Relaxed structures from a DFT study of S on Ge's site at the 30° Shockley partial in Ge (Fd-3m)

They can include metastable forms and reference structures, such as a clean host or a free molecule. Learned potentials proposed many of the starting structures, and made any amorphous part.

The defect in the perfect supercell (Ge575S, charge -1, net moment 0.8 μB), relaxed in r2SCAN:
576
Lattice="20.8635 -19.6703 0 20.8635 19.6703 0 0 0 16.0607" pbc="T T T"
Ge 23.181 -16.395 -0.002
Ge 16.229 -13.937 -0.002
Ge 23.183 -13.937 -0.001
Ge 18.546 -13.117 -0.001
Ge 25.501 -13.116 -0.001
Ge 18.546 -10.658 -0.001
Ge 25.502 -10.659 -0.001
Ge 13.91 -9.837 -0.001
Ge 20.864 -9.838 0
Ge 27.818 -9.833 0.004
Ge 20.863 -7.38 -0.001
Ge 27.76 -7.378 0.037
Ge 16.227 -6.558 -0.001
Ge 23.18 -6.558 0.003
Ge 23.178 -4.1 0.003
Ge 30.116 -4.085 0.024
Ge 37.092 -4.094 0.009
Ge 18.544 -3.28 0
Ge 25.495 -3.278 0.008
Ge 25.498 -0.82 0.003
Ge 32.435 -0.768 0.037
Ge 39.407 -0.825 -0.002
Ge 20.863 -0.001 0
Ge 27.814 0.003 0.007
Ge 34.769 -0.004 0.003
Ge 27.817 2.46 0.002
Ge 34.775 2.455 -0.001
Ge 23.181 3.279 -0.001
Ge 30.135 3.278 0.002
Ge 37.092 3.275 -0.001
Ge 9.275 5.739 -0.001
Ge 32.455 6.555 -0.001
Ge 11.586 9.012 0.009
Ge 30.056 -6.544 0.071
Ge 32.414 -3.21 0.071
Ge 13.904 12.296 0.118
Ge 19.704 -16.395 2.007
Ge 19.705 -13.937 2.007
Ge 26.66 -13.934 2.007
Ge 15.069 -13.116 2.007
Ge 22.023 -13.117 2.007
Ge 15.069 -10.657 2.006
Ge 22.023 -10.659 2.007
Ge 28.974 -10.655 2.012
Ge 10.433 -9.836 2.006
Ge 17.387 -9.837 2.007
Ge 24.341 -9.837 2.01
Ge 31.291 -9.833 2.017
Ge 10.434 -7.378 2.004
Ge 17.387 -7.379 2.006
Ge 24.316 -7.379 2.023
Ge 31.281 -7.376 2.035
Ge 12.751 -6.557 2.006
Ge 19.704 -6.56 2.009
Ge 26.623 -6.553 2.042
Ge 5.796 -4.099 2.003
Ge 12.75 -4.099 2.005
Ge 19.703 -4.102 2.007
Ge 26.646 -4.095 2.022
Ge 33.607 -4.087 2.035
Ge 8.113 -3.278 2.005
Ge 15.068 -3.279 2.006
Ge 22.02 -3.28 2.011
Ge 28.96 -3.268 2.03
Ge 35.927 -3.277 2.017
Ge 1.158 -0.823 2.005
Ge 8.114 -0.82 2.005
Ge 15.068 -0.821 2.004
Ge 22.022 -0.822 2.007
Ge 28.968 -0.811 2.021
Ge 35.93 -0.819 2.011
Ge 3.476 -0.002 2.006
Ge 10.431 0.001 2.006
Ge 17.386 0 2.004
Ge 24.339 0 2.011
Ge 31.278 0.03 2.042
Ge 38.249 -0.003 2.008
Ge 3.478 2.457 2.006
Ge 10.433 2.46 2.005
Ge 17.386 2.459 1.999
Ge 24.341 2.458 2.006
Ge 31.288 2.481 2.023
Ge 38.25 2.455 2.007
Ge 5.795 3.278 2.007
Ge 12.751 3.28 2.004
Ge 19.704 3.278 2.003
Ge 26.658 3.28 2.01
Ge 33.614 3.277 2.009
Ge 12.751 5.739 2.002
Ge 19.704 5.737 1.997
Ge 26.66 5.737 2.005
Ge 33.615 5.735 2.006
Ge 8.114 6.556 2.008
Ge 15.063 6.573 1.987
Ge 22.022 6.557 2.001
Ge 28.978 6.556 2.007
Ge 15.06 9.043 1.975
Ge 22.022 9.015 1.997
Ge 28.979 9.014 2.004
Ge 17.385 9.835 1.988
Ge 24.34 9.835 2.001
Ge 17.358 12.291 1.976
Ge 24.34 12.293 1.998
Ge 19.688 13.111 1.987
Ge 26.658 13.113 2.002
Ge 19.702 15.569 2.002
Ge 22.021 16.389 2.003
Ge 33.596 -6.546 2.097
Ge 20.864 -17.215 4.014
Ge 23.182 -16.394 4.015
Ge 16.228 -13.936 4.015
Ge 23.183 -13.936 4.015
Ge 18.546 -13.116 4.015
Ge 25.5 -13.115 4.016
Ge 11.592 -10.656 4.013
Ge 18.546 -10.658 4.015
Ge 25.499 -10.656 4.018
Ge 13.91 -9.836 4.014
Ge 20.863 -9.838 4.017
Ge 27.816 -9.835 4.022
Ge 13.91 -7.378 4.014
Ge 20.854 -7.379 4.022
Ge 27.809 -7.377 4.032
Ge 9.275 -6.557 4.011
Ge 16.227 -6.558 4.015
Ge 23.167 -6.557 4.031
Ge 30.125 -6.556 4.04
Ge 9.274 -4.099 4.012
Ge 16.227 -4.1 4.014
Ge 23.175 -4.099 4.022
Ge 30.132 -4.096 4.028
Ge 37.091 -4.102 4.018
Ge 4.636 -3.28 4.011
Ge 11.591 -3.278 4.013
Ge 18.544 -3.282 4.014
Ge 25.491 -3.275 4.029
Ge 32.449 -3.27 4.04
Ge 4.636 -0.821 4.013
Ge 11.591 -0.82 4.013
Ge 18.546 -0.824 4.01
Ge 25.494 -0.817 4.023
Ge 32.45 -0.813 4.032
Ge 39.409 -0.823 4.015
Ge -0.001 -0.003 4.014
Ge 6.954 -0.001 4.013
Ge 13.909 0 4.012
Ge 20.862 -0.002 4.014
Ge 27.811 0.005 4.028
Ge 34.77 0 4.021
Ge 6.956 2.458 4.014
Ge 13.91 2.459 4.01
Ge 20.864 2.456 4.009
Ge 27.815 2.463 4.021
Ge 34.772 2.458 4.018
Ge 9.273 3.278 4.014
Ge 16.227 3.282 4.004
Ge 23.181 3.278 4.013
Ge 30.13 3.291 4.03
Ge 37.09 3.276 4.016
Ge 9.275 5.737 4.015
Ge 16.226 5.743 3.996
Ge 23.183 5.736 4.008
Ge 30.134 5.745 4.021
Ge 11.593 6.556 4.013
Ge 18.545 6.557 4.003
Ge 25.5 6.557 4.012
Ge 32.455 6.556 4.016
Ge 11.594 9.015 4.018
Ge 18.544 9.016 4.001
Ge 25.502 9.015 4.008
Ge 13.911 9.835 4.004
Ge 20.862 9.834 4.003
Ge 27.82 9.835 4.012
Ge 20.857 12.292 3.996
Ge 27.822 12.293 4.008
Ge 16.227 13.11 4.004
Ge 23.177 13.112 4.003
Ge 23.181 15.57 4.01
Ge 18.545 16.389 4.012
Ge 13.912 12.29 4.063
Ge 19.704 -16.395 6.022
Ge 19.705 -13.936 6.022
Ge 26.661 -13.934 6.023
Ge 15.068 -13.116 6.023
Ge 22.023 -13.116 6.023
Ge 15.069 -10.657 6.022
Ge 22.023 -10.657 6.024
Ge 28.981 -10.655 6.025
Ge 10.432 -9.836 6.022
Ge 17.387 -9.837 6.023
Ge 24.34 -9.836 6.027
Ge 10.433 -7.378 6.02
Ge 17.384 -7.379 6.025
Ge 24.339 -7.378 6.032
Ge 31.299 -7.377 6.037
Ge 12.75 -6.558 6.021
Ge 19.7 -6.558 6.03
Ge 26.657 -6.557 6.042
Ge 5.797 -4.099 6.018
Ge 12.75 -4.099 6.021
Ge 19.701 -4.1 6.024
Ge 26.657 -4.098 6.032
Ge 33.613 -4.103 6.037
Ge 8.114 -3.279 6.02
Ge 15.067 -3.279 6.021
Ge 22.018 -3.279 6.028
Ge 28.974 -3.278 6.036
Ge 35.932 -3.284 6.028
Ge 1.16 -0.823 6.021
Ge 8.114 -0.82 6.02
Ge 15.068 -0.821 6.019
Ge 22.02 -0.82 6.024
Ge 28.975 -0.819 6.032
Ge 35.931 -0.826 6.025
Ge 3.477 -0.001 6.021
Ge 10.432 0 6.021
Ge 17.387 -0.004 6.016
Ge 24.336 0.002 6.029
Ge 31.293 0 6.042
Ge 38.249 -0.004 6.023
Ge 3.478 2.457 6.021
Ge 10.433 2.458 6.021
Ge 17.389 2.453 6.009
Ge 24.339 2.46 6.023
Ge 31.294 2.459 6.031
Ge 38.25 2.454 6.022
Ge 5.796 3.278 6.022
Ge 12.751 3.278 6.019
Ge 19.705 3.276 6.015
Ge 26.656 3.281 6.027
Ge 33.613 3.277 6.027
Ge 12.754 5.736 6.019
Ge 19.707 5.734 6.01
Ge 26.658 5.739 6.022
Ge 33.614 5.735 6.023
Ge 8.116 6.557 6.024
Ge 15.074 6.55 6.011
Ge 22.024 6.556 6.014
Ge 28.976 6.56 6.028
Ge 15.073 9.006 6.006
Ge 22.026 9.014 6.01
Ge 28.977 9.017 6.022
Ge 10.436 9.835 6.028
Ge 17.389 9.832 6.011
Ge 24.343 9.835 6.014
Ge 17.395 12.291 6.006
Ge 24.347 12.293 6.008
Ge 19.711 13.109 6.011
Ge 26.663 13.113 6.014
Ge 19.706 15.568 6.018
Ge 22.023 16.39 6.019
Ge 33.617 -6.56 6.052
Ge 20.864 -17.215 8.029
Ge 23.182 -16.394 8.03
Ge 16.228 -13.937 8.03
Ge 23.184 -13.935 8.03
Ge 18.546 -13.116 8.03
Ge 25.501 -13.114 8.031
Ge 11.591 -10.657 8.029
Ge 18.546 -10.658 8.031
Ge 25.504 -10.656 8.032
Ge 13.909 -9.837 8.03
Ge 20.864 -9.837 8.033
Ge 27.822 -9.835 8.035
Ge 13.908 -7.379 8.03
Ge 20.865 -7.379 8.035
Ge 27.828 -7.377 8.044
Ge 9.273 -6.557 8.027
Ge 16.224 -6.558 8.031
Ge 23.184 -6.557 8.041
Ge 9.273 -4.099 8.028
Ge 16.226 -4.1 8.029
Ge 23.18 -4.099 8.035
Ge 30.141 -4.103 8.038
Ge 37.092 -4.111 8.031
Ge 4.637 -3.279 8.027
Ge 11.59 -3.279 8.029
Ge 18.543 -3.279 8.031
Ge 25.497 -3.278 8.038
Ge 4.637 -0.82 8.028
Ge 11.591 -0.821 8.028
Ge 18.544 -0.821 8.027
Ge 25.498 -0.82 8.035
Ge 32.457 -0.831 8.044
Ge 39.409 -0.827 8.029
Ge 6.955 0 8.029
Ge 13.909 -0.001 8.027
Ge 20.861 0 8.03
Ge 27.816 0.001 8.038
Ge 34.773 -0.006 8.034
Ge 6.957 2.459 8.029
Ge 13.912 2.456 8.025
Ge 20.862 2.458 8.026
Ge 27.817 2.459 8.034
Ge 34.773 2.453 8.032
Ge 9.274 3.279 8.029
Ge 16.233 3.267 8.017
Ge 23.179 3.28 8.029
Ge 30.136 3.274 8.04
Ge 37.09 3.275 8.031
Ge 9.278 5.738 8.029
Ge 16.236 5.72 8.013
Ge 23.181 5.737 8.025
Ge 30.137 5.734 8.033
Ge 11.596 6.559 8.027
Ge 18.549 6.551 8.017
Ge 25.498 6.558 8.028
Ge 32.454 6.554 8.032
Ge 11.602 9.017 8.031
Ge 18.554 9.008 8.015
Ge 25.5 9.016 8.025
Ge 13.924 9.831 8.015
Ge 20.869 9.832 8.017
Ge 27.817 9.837 8.028
Ge 13.916 12.287 8.039
Ge 20.882 12.291 8.012
Ge 27.818 12.295 8.025
Ge 16.235 13.1 8.015
Ge 23.194 13.111 8.016
Ge 23.184 15.569 8.025
Ge 18.544 16.385 8.027
Ge 20.863 19.667 8.029
Ge 30.147 -6.561 8.05
Ge 32.46 -3.289 8.05
Ge 19.704 -16.395 10.037
Ge 19.706 -13.937 10.037
Ge 26.664 -13.933 10.037
Ge 15.068 -13.118 10.038
Ge 22.024 -13.115 10.038
Ge 15.069 -10.659 10.037
Ge 22.026 -10.657 10.039
Ge 28.99 -10.654 10.037
Ge 10.432 -9.836 10.037
Ge 17.386 -9.838 10.038
Ge 24.345 -9.836 10.041
Ge 10.431 -7.378 10.036
Ge 17.385 -7.379 10.037
Ge 24.351 -7.378 10.048
Ge 31.365 -7.373 10.027
Ge 12.748 -6.558 10.037
Ge 19.702 -6.559 10.04
Ge 33.632 -4.167 10.026
Ge 5.796 -4.098 10.035
Ge 12.749 -4.099 10.036
Ge 19.703 -4.1 10.038
Ge 26.658 -4.099 10.045
Ge 8.113 -3.278 10.036
Ge 15.067 -3.279 10.037
Ge 22.02 -3.279 10.041
Ge 28.975 -3.278 10.039
Ge 35.93 -3.292 10.042
Ge 1.159 -0.823 10.036
Ge 8.114 -0.82 10.036
Ge 15.068 -0.821 10.036
Ge 22.021 -0.82 10.038
Ge 28.976 -0.821 10.045
Ge 35.933 -0.834 10.037
Ge 3.476 -0.001 10.037
Ge 10.431 0.001 10.037
Ge 17.386 -0.002 10.036
Ge 24.338 0.001 10.041
Ge 38.248 -0.007 10.037
Ge 31.298 2.447 10.047
Ge 3.479 2.457 10.037
Ge 10.434 2.46 10.037
Ge 17.387 2.455 10.031
Ge 24.339 2.459 10.037
Ge 38.25 2.452 10.037
Ge 5.796 3.279 10.037
Ge 12.752 3.279 10.033
Ge 19.704 3.278 10.034
Ge 26.657 3.28 10.04
Ge 33.614 3.272 10.041
Ge 12.76 5.736 10.031
Ge 19.705 5.736 10.029
Ge 26.658 5.738 10.036
Ge 33.614 5.732 10.038
Ge 15.081 6.545 10.014
Ge 8.118 6.559 10.038
Ge 22.022 6.557 10.032
Ge 28.976 6.558 10.038
Ge 15.081 8.995 10.015
Ge 22.023 9.015 10.029
Ge 28.977 9.016 10.035
Ge 10.443 9.839 10.042
Ge 17.392 9.831 10.013
Ge 24.341 9.835 10.032
Ge 17.41 12.288 10.014
Ge 24.343 12.294 10.03
Ge 19.719 13.104 10.013
Ge 26.66 13.114 10.034
Ge 19.708 15.562 10.031
Ge 22.022 16.389 10.033
Ge 26.673 -6.556 10.056
Ge 33.71 -6.627 10.103
Ge 31.298 -0.017 10.056
Ge 20.863 -17.217 12.044
Ge 23.181 -16.394 12.045
Ge 16.227 -13.94 12.045
Ge 23.184 -13.935 12.045
Ge 18.545 -13.118 12.045
Ge 25.503 -13.113 12.045
Ge 11.592 -10.657 12.044
Ge 18.546 -10.659 12.045
Ge 25.506 -10.654 12.048
Ge 13.909 -9.837 12.045
Ge 20.864 -9.838 12.046
Ge 27.827 -9.834 12.044
Ge 13.909 -7.379 12.044
Ge 20.863 -7.38 12.046
Ge 9.272 -6.557 12.043
Ge 16.226 -6.558 12.045
Ge 23.18 -6.558 12.048
Ge 30.18 -6.543 12.021
Ge 37.101 -4.169 12.017
Ge 9.273 -4.099 12.043
Ge 16.227 -4.1 12.044
Ge 23.18 -4.1 12.048
Ge 4.636 -3.278 12.043
Ge 11.59 -3.278 12.044
Ge 18.544 -3.279 12.046
Ge 32.455 -3.328 12.022
Ge 4.637 -0.82 12.043
Ge 11.591 -0.82 12.043
Ge 18.545 -0.821 12.043
Ge 25.498 -0.82 12.049
Ge 39.404 -0.835 12.043
Ge 6.955 0.002 12.044
Ge 13.909 0 12.043
Ge 20.862 0 12.045
Ge 34.773 -0.012 12.044
Ge 34.772 2.449 12.048
Ge 6.959 2.461 12.044
Ge 13.911 2.459 12.041
Ge 20.863 2.458 12.042
Ge 27.817 2.459 12.047
Ge 9.276 3.285 12.044
Ge 16.229 3.278 12.039
Ge 23.18 3.279 12.044
Ge 30.135 3.279 12.047
Ge 37.089 3.271 12.045
Ge 9.284 5.746 12.043
Ge 16.228 5.734 12.031
Ge 23.181 5.737 12.04
Ge 30.136 5.737 12.044
Ge 11.602 6.569 12.038
Ge 18.545 6.559 12.036
Ge 25.499 6.557 12.043
Ge 32.454 6.555 12.045
Ge 11.66 9.028 12.018
Ge 18.543 9.017 12.029
Ge 25.5 9.016 12.04
Ge 20.861 9.834 12.035
Ge 27.817 9.835 12.043
Ge 13.951 9.93 11.973
Ge 20.866 12.293 12.03
Ge 27.818 12.294 12.042
Ge 16.151 13.041 11.972
Ge 23.182 13.112 12.038
Ge 23.182 15.57 12.04
Ge 18.536 16.376 12.037
Ge 20.858 19.664 12.044
Ge 27.847 -7.379 12.066
Ge 30.124 -4.091 12.055
Ge 25.497 -3.278 12.051
Ge 32.465 -0.85 12.067
Ge 27.815 0.001 12.051
Ge 13.794 12.375 12.284
Ge 5.795 -4.099 14.05
Ge 35.954 -3.334 14.034
Ge 1.159 -0.822 14.05
Ge 17.386 2.459 14.047
Ge 12.751 3.281 14.049
Ge 19.704 3.279 14.049
Ge 12.756 5.74 14.043
Ge 19.704 5.737 14.043
Ge 15.07 6.567 14.036
Ge 22.022 6.557 14.048
Ge 15.06 9.024 13.974
Ge 22.022 9.016 14.043
Ge 28.977 9.015 14.05
Ge 10.49 9.831 14.034
Ge 17.38 9.839 14.038
Ge 24.34 9.835 14.048
Ge 17.374 12.297 13.974
Ge 24.34 12.294 14.046
Ge 19.695 13.108 14.036
Ge 26.658 13.113 14.05
Ge 19.703 15.565 14.042
Ge 22.02 16.39 14.049
Ge 19.699 -16.402 14.052
Ge 19.703 -13.941 14.051
Ge 26.67 -13.924 14.051
Ge 15.069 -13.117 14.052
Ge 22.022 -13.118 14.053
Ge 15.069 -10.658 14.052
Ge 22.023 -10.659 14.053
Ge 29.001 -10.626 14.052
Ge 10.432 -9.836 14.051
Ge 17.387 -9.838 14.053
Ge 24.341 -9.837 14.055
Ge 10.432 -7.378 14.05
Ge 17.386 -7.379 14.052
Ge 24.34 -7.379 14.053
Ge 31.178 -7.374 14.124
Ge 12.75 -6.558 14.052
Ge 19.703 -6.559 14.054
Ge 26.658 -6.557 14.062
Ge 12.75 -4.099 14.051
Ge 19.703 -4.101 14.053
Ge 26.653 -4.099 14.06
Ge 33.571 -3.993 14.124
Ge 8.113 -3.278 14.051
Ge 15.067 -3.279 14.052
Ge 22.02 -3.279 14.055
Ge 28.968 -3.274 14.068
Ge 35.911 -0.855 14.051
Ge 8.114 -0.82 14.051
Ge 15.068 -0.82 14.05
Ge 22.021 -0.821 14.053
Ge 28.974 -0.817 14.06
Ge 3.477 0.001 14.051
Ge 10.431 0.001 14.051
Ge 17.386 0 14.051
Ge 24.339 0 14.056
Ge 31.294 -0.002 14.062
Ge 38.237 -0.022 14.052
Ge 38.243 2.442 14.051
Ge 3.481 2.461 14.051
Ge 10.433 2.46 14.05
Ge 24.34 2.459 14.052
Ge 31.295 2.457 14.053
Ge 5.8 3.285 14.052
Ge 26.657 3.279 14.054
Ge 33.613 3.275 14.054
Ge 26.659 5.737 14.05
Ge 33.614 5.734 14.052
Ge 8.128 6.574 14.052
Ge 28.976 6.557 14.052
S 33.135 -6.22 14.863
Ge 16.225 5.743 16.044
Ge 18.543 9.016 16.041
Ge 13.898 9.83 15.992
Ge 20.856 12.293 16.044
Ge 16.228 13.125 15.993
Ge 20.863 -17.216 16.059
Ge 11.592 -10.657 16.058
Ge 13.91 -7.378 16.059
Ge 9.273 -6.557 16.058
Ge 9.273 -4.099 16.058
Ge 16.227 -4.1 16.059
Ge 4.635 -3.279 16.057
Ge 11.591 -3.278 16.059
Ge 4.636 -0.82 16.058
Ge 11.591 -0.819 16.058
Ge 18.545 -0.822 16.058
Ge 6.954 0.001 16.059
Ge 13.909 0.001 16.058
Ge 6.956 2.459 16.059
Ge 13.91 2.46 16.056
Ge 20.863 2.458 16.056
Ge 9.273 3.28 16.058
Ge 16.226 3.283 16.054
Ge 23.182 5.737 16.055
Ge 30.136 5.737 16.059
Ge 11.594 6.553 16.054
Ge 18.545 6.558 16.051
Ge 25.499 6.557 16.058
Ge 25.5 9.015 16.055
Ge 20.861 9.835 16.05
Ge 27.818 9.835 16.058
Ge 27.819 12.293 16.056
Ge 23.176 13.112 16.053
Ge 23.18 15.57 16.055
Ge 18.549 16.388 16.053
Ge 20.861 19.667 16.058
